Simulation summary

Within r²SCAN, a Ga atom (bonded to 4 O; 3.43 Å from the defect) at an O vacancy holding two H (charge +2; as one H on metal and a hydroxyl; the missing O was bonded to 3 Ga; nearest metals Ga at 1.8 Å, Ga at 1.8 Å, Ga at 2.5 Å, Ga at 3.3 Å and Ga at 3.4 Å) in amorphous Ga-Zn oxide (Ga:Zn = 5:1) (remark: not checked against measurements; a learned potential made the glass; without the cell's charged background, about 0.2 eV higher per unit of positive charge; with the core hole its sign may differ) is found to have an initial-state Ga 1s binding-energy shift (relative to its element's mean in the defect-free film) of 0.36 eV and an initial-state Ga 1s binding-energy shift (relative to the same atom without the defect) of 0.01 eV. polar orthorhombic ZrO₂ (space group Pca2_1) with 12.5% of the cations replaced by Gd and 6.25% of the anions replaced by F (stress-free, one quasi-random Zr28Gd4O60F4 cell, uniform polarization reversal with the polar and spacer layers swapping roles) was studied in r2SCAN+rVV10 (remark: not checked against measurements), where its switching barrier equals 78.7 meV per formula unit, its energy of the reversed state relative to the start, with the dopants left in place equals 65.0 meV per formula unit and its spontaneous polarization (half the charge switched along c) equals 48.3 μC/cm². An ordered monolayer of the phosphonic acid C6H6F9O3P (R-PO(OH)2 → RPO3H* + ½ H2, R = 1H,1H,2H,2H-perfluorohexyl) on bare TiN(100) (3.74 molecules per nm², 2 per cell) was studied in rev-vdW-DF2, where its number of gauche bonds in the tails equals 0 per cell, its mean number of bonds to the surface equals 2 per molecule and its mean bond length from the molecule's O to the surface's Ti equals 2.09 Å. Within B2GP-PLYP-D3(BJ)//ωB97X-D3(BJ), the gas-phase dissociative electron attachment e⁻ + SbH(tBu)2 → SbH(tBu)⁻ + tBu (remark: not checked against measurements) is found to have a thermochemical threshold energy at 0 K of 0.86 eV. Within TASK, an O vacancy with 2 La in place of 2 Hf beside it near the interface of monoclinic HfO2(001) on amorphous SiO2 (0.2 Å into the monoclinic HfO2 from interface 1) (remark: one site in one model; a metastable level in HSE06; the same calculation in HSE06 missed its lab check) is found to have a transition level above valence band of monoclinic HfO2 (-1/-2) of 3.22 eV. (Sc, H)-codoped Pbcn HfO₂ with 3.12% of the cations replaced by Sc and 1.56% of the anions by H (stress-free, one quasi-random Hf31ScO63H cell) was studied in GGA-PBEsol (remark: not checked against measurements), where its calculated band gap (counting any defect levels) equals 4.7 eV. Within RPBE//r2SCAN+rVV10, the reaction Al* + 3 F* + 3 HBr(g) → Al vacancy + AlBr3(g) + 3 HF(g) at a top Al atom (originally bonded to 6 F) on α-AlF3(01-12) at its sixfold site (1.92 nm² cell) (remark: r2SCAN+rVV10 missed its lab check on which materials etch) is found to have an overall reaction energy per atom removed of 3.91 eV. Within GGA-PBEsol, the band of the antisymmetric Ru-O stretch of O bonded to two Ru (one mode per cell) at the reacting site after the step RuO4 → RuO3* + O* on bare Ru(0001) (1.0 nm² cell) (remark: such values missed their lab check in r2SCAN+rVV10; the product may have lower forms) is found to have a harmonic wavenumber of 488 cm-1. Within ωB97M(2) with measured sublimation enthalpies and rev-vdW-DF2's formation energy of the solid, the reaction Co(CO)3(NO)(g) + 2 SiH4(g) → CoSi2(s) + 3 CO(g) + 3 H2(g) + 1/2 N2(g) + H2O(g) (remark: the same calculation in ωB97M-V missed its lab check) is found to have a reaction enthalpy at 298 K of -0.93 eV. Within PBEsol on r2SCAN geometries, one extra Rh atom in a BPSG network with three B and two P to every 14 Si (Fermi level at mid-gap) (remark: not checked against measurements; the glass is a bond-switching model) is found to have a most stable charge state of 0.00 e. Within PBEsol at r2SCAN's lattice, Ta on Hf's site next to interstitial H in HfZrO4 (space group Pc) (polar orthorhombic phase, Hf and Zr in alternate (001) planes, charge -1, C1 symmetry) is found to have a bond length H-Ta (at the defect) of 1.832 Å. Pd at the Hf position in 1T-hafnium disulfide was studied in r2SCAN+rVV10, where its distance from the Pd atom to its nearest neighbour, S (charge 0) equals 2.44 Å, its displacement of the Pd atom from the lattice site (charge 0) equals 0.01 Å, its distance from the Pd atom to its nearest neighbour, S (charge -1) equals 2.43 Å, its displacement of the Pd atom from the lattice site (charge -1) equals 0.00 Å, its distance from the Pd atom to its nearest neighbour, S (charge -2) equals 2.42 Å and its displacement of the Pd atom from the lattice site (charge -2) equals 0.04 Å.